Simulation summary

| compound | space group | system | method | volume per atom [Å³ per atom] |
|---|---|---|---|---|
| NbBiBa2O6 | P4/mmm | pressure: 16 GPa | PW91 | 14.7 |